First-principles data

Compound, Symmetry, Theory, Remark, Formation energy from the elements [eV atom⁻¹], observed
PbSi4C5, R3m, PET-MAD-S 1.6 (machine-learned potential), -, 0.20, -
Pb2Si3C5, "C2, No. 5", DFT-PBEsol, -, 0.52, -
ordered PbGeSe1.5Te0.5, "Pm, No. 6", rev-vdW-DF2, -, -0.31, -
Nb2ScKO6, "P4/mmm, No. 123", vdW-DF2, doubtful: it includes the strain energy of another functional's geometry, -2.82, -
P2OTe2, P4/nmm, DFT-PBE, -, 0.09, -
ordered TiGe0.5Si0.5, "P4/mmm, No. 123", MACE-MPA-0 (machine-learned potential), -, -0.47, -
rhombohedral chromium(III) selenide, -, DFT-r2SCAN, doubtful: it includes the strain energy of another functional's geometry, -0.83, "Cr2Se3 (phase not stated): formation enthalpy -268 kJ/mol, or -0.556 eV/atom (derived from transport rate data, chemical transport rates)"
ordered Cd0.2Zn0.8Se, "I-4m2, No. 119", PET-OMAD-S (machine-learned potential), -, -0.64, -
GdRb3F6, "Fm-3m, No. 225", PBE+U, -, -3.51, -
Ag3Co3Sn2, P4mm, revPBE, doubtful: it includes the strain energy of another functional's geometry, 0.25, -
lanthanum scandate, "I4/mcm, No. 140", DFT-PBEsol, -, -3.59, -
Ni2Fe, "Cmmm, No. 65", MACE-MPA-0 (machine-learned potential), -, -0.07, -